Calculated properties

The reaction O-SiH2(SiH3)* + H2O → O-SiH2(OH)* + SiH4 (co-reactant's ligand exchange; following O-H* + Si3H8 → O-SiH2(SiH3)* + SiH4; the grafted Si is bonded to one O of the surface) on α-cristobalite SiO2(101) with 4.9 single silanols per nm² (1.63 nm² cell) was studied in HSE06-D3(BJ)//r2SCAN+rVV10 with a ωB97M-V cluster correction (remark: r2SCAN+rVV10 missed its lab check on barriers), where its energy barrier relative to the adsorbed reactants equals 1.58 eV, its transition state energy ETS referenced to the non-interacting reactants equals 0.87 eV and its back-reaction barrier from the surface-bound products equals 2.63 eV.